DFT results

DFT (r2SCAN) gives ZrNi2Ge3 (space group I4/mmm) a resistivity times mean free path along worst axis of 50.7 ×10⁻¹⁶ Ω m². DFT (r2SCAN) gives Ca2Ni6SiB (space group R-3m) a states at the Fermi level per eV per atom of its element (Ca 3d) of 0.20, a states at the Fermi level per eV per atom of its element (Ni 3d) of 0.43, a states at the Fermi level per eV per atom of its element (Si 3p) of 0.31 and a states at the Fermi level per eV per atom of its element (B 2p) of 0.44. DFT (r2SCAN) gives FePSe (space group P2₁/c) an electrons per atom (filled shells, Fe 3d) of 7.0, a band centre from the valence band top (filled shells, Fe 3d) of -1.38 eV, an electrons per atom (filled shells, P 3p) of 3.4, a band centre from the valence band top (filled shells, P 3p) of -3.59 eV, an electrons per atom (filled shells, Se 4p) of 4.3 and a band centre from the valence band top (filled shells, Se 4p) of -3.80 eV. r2SCAN+rVV10 shifted to the HSE06 gap gives V₂O₅ (space group P2₁/c) an onset of direct absorption at 1 per μm of 3.72 eV, a calculated onset above band gap of 0.13 eV, an onset of direct absorption at 10 per μm of 4.10 eV, a direct absorption at 589 nm of 0.00 per μm and an efficiency of an ideal solar cell 0.5 μm thick by direct absorption of 0.6 %. hybrid DFT (HSE06) predicts that rocksalt GdBi has a calculated band gap of 0.00 eV. DFT (r2SCAN) gives CaAcPuO₆ (space group P-31c) a volume of 16.4 Å³/atom. r2SCAN+rVV10 gives SeS₂ (space group C2) an electron density of states mass of 1.2 m_e, an effective density of conduction states at 300 K of 3.4e+19 per cm³, a distance to the next conduction band of 0.02 eV, a hole mass of 0.64 m_e, a hole density of states mass of 1.6 m_e and an effective density of valence states at 300 K of 5.2e+19 per cm³. DFT (r2SCAN) gives Y₃Pd₂Cu₄ (space group C2/m) a volume of 18.8 Å³/atom. r2SCAN+rVV10 gives SiPF (space group P3m1) a field gradient Vzz (Si) of 1.51 ×10²¹ V/m², a field gradient's asymmetry (Si) of 0.00, a field gradient Vzz (P) of -6.36 ×10²¹ V/m², a field gradient's asymmetry (P) of 0.00, a field gradient Vzz (F) of 10.8 ×10²¹ V/m² and a field gradient's asymmetry (F) of 0.00. DFT (r2SCAN) gives CaAu₃Si₂ (space group C2/m) an absorption of a small sphere in water (400 to 700 nm) of 20 μm²/μm³ and an absorption of a small sphere in water (700 to 1350 nm) of 5.6 μm²/μm³. r2SCAN+rVV10 predicts that BaSrCa₂Te₄ (space group P2/m) has an elastic constant (C44) of 31.0 GPa, an elastic constant (C55) of 31.1 GPa, an elastic constant (C66) of 23.2 GPa, an elastic constant (C15) of -10.0 GPa, an elastic constant (C25) of 10.1 GPa and an elastic constant (C35) of 0.1 GPa. r2SCAN+rVV10 gives NbSiTe (space group P4/nmm) a resistivity times mean free path along worst axis of 80.8 ×10⁻¹⁶ Ω m². DFT (r2SCAN) predicts that SrGaZr₂N₄ (space group Cmcm) has an absorption of a small sphere in water (400 to 700 nm) of 6.1 μm²/μm³ and an absorption of a small sphere in water (700 to 1350 nm) of 12 μm²/μm³. DFT (r2SCAN) gives SrPdAuGa₂ (space group I-4m2) a mean Bader basin volume (Sr) of 18.8 Å³, a mean Bader basin volume (Pd) of 22.8 Å³, a mean Bader basin volume (Au) of 25.9 Å³ and a mean Bader basin volume (Ga) of 18.4 Å³. r2SCAN+rVV10 predicts that La₈P₃OS₄ (space group R-3m) has a formation energy of -2.29 eV/atom. hybrid DFT (HSE06) predicts that Rb₂Pu₃TiO₁₂ (space group R-3m) has a calculated band gap of 2.25 eV. DFT (r2SCAN) gives AuGeSi (space group Pmm2) a unscreened plasma energy of free electrons of 3.98 eV, a least unscreened plasma energy over polarisations of 1.23 eV, a lowest plasmon of 14.64 eV, an interband onset of 0.38 eV, a sunlight absorbed by an opaque piece of 53 % and a daylight through a 10 nm film of 35 %. DFT (r2SCAN) predicts that CaRh2Ge (space group P63/mmc) has a reflectance (450 nm) of 55 %, a reflectance (550 nm) of 65 %, a reflectance (633 nm) of 61 % and a reflectance (650 nm) of 61 %. DFT (r2SCAN) gives CuMg₃₀AlO₃₂ (space group P4/mmm) a calculated band gap of 1.96 eV. DFT (r2SCAN) gives Y₄MgAuZn₂ (space group R-3m) a quadrupole coupling size (Zn) of 3.86 MHz and a highest NQR line (Zn) of 1.16 MHz. DFT (r2SCAN) predicts that Nd₂Cu₂O₅ (space group Pbam) has a nearest neighbours (Cu–O) of 1.89 Å and a nearest neighbours (Nd–O) of 2.47 Å. DFT (r2SCAN) predicts that Y₄Ta₂Al₃C₃ (space group C2/c) has a mean Bader basin volume (Y) of 15.5 Å³, a mean Bader basin volume (Ta) of 16.4 Å³, a mean Bader basin volume (Al) of 26.6 Å³ and a mean Bader basin volume (C) of 15.9 Å³. r2SCAN+SOC predicts that NaLiSr₂H₆ (space group Fm-3m) has a valence spin splitting of 0.00 meV, a valence spin splitting coefficient α of 0.00 eV Å, a conduction spin splitting of 0.00 meV and a conduction spin splitting coefficient α of 0.00 eV Å. r2SCAN shifted to the HSE06 gap gives LiMgHgF₆ (space group C2/c) a refractive index at 589 nm (at 19° from c) of 0.63, a refractive index at 589 nm (along b) of 0.31 and a refractive index at 589 nm (at 21° from a) of 1.59. DFT (r2SCAN) predicts that CaMgCu4 (space group F-43m) has an interband ε2 (0.5 eV) of 72, an interband ε2 (0.75 eV) of 47, an interband ε2 (1 eV) of 25, an interband ε2 (1.25 eV) of 20, an interband ε2 (1.5 eV) of 19 and an interband ε2 (2 eV) of 11. DFT (r2SCAN) predicts that Ce₄TiO₄Se₄ (space group C2/m) has a field gradient Vzz (Ti) of -9.82 ×10²¹ V/m², a field gradient's asymmetry (Ti) of 0.17, a quadrupole coupling size (Ti) of 58.7 MHz and a highest NQR line (Ti) of 12.5 MHz. DFT (r2SCAN) gives Ba3Pt3Zn (space group C2/m) a states at the Fermi level of 0.36 per eV per atom. DFT (r2SCAN) gives FePd2Au2 (space group I4/mmm) a field gradient Vzz (Fe) of 1.07 ×10²¹ V/m², a field gradient's asymmetry (Fe) of 0.00, a field gradient Vzz (Pd) of -0.93 ×10²¹ V/m², a field gradient's asymmetry (Pd) of 0.00, a quadrupole coupling size (Pd) of 14.9 MHz and a highest NQR line (Pd) of 4.46 MHz. DFT (r2SCAN) gives CoGaAl₂ (space group Cmcm) a permittivity at 633 nm (ε1) of 12 and a permittivity at 633 nm (ε2) of 27. hybrid DFT (HSE06) predicts that Li₂Sr₂AsP (space group P-6m2) has a calculated least direct gap of 2.04 eV and a calculated band gap with spin-orbit coupling of 1.91 eV. r2SCAN+rVV10 predicts that MgCl₂·10H₂O (space group C2/m) has a quadrupole coupling size (Cl) of 3.47 MHz and a highest NQR line (Cl) of 1.92 MHz. hybrid DFT (HSE06) predicts that BaLuAgSe₂S (space group Cmcm) has a calculated least direct gap of 2.57 eV and a calculated band gap with spin-orbit coupling of 2.10 eV.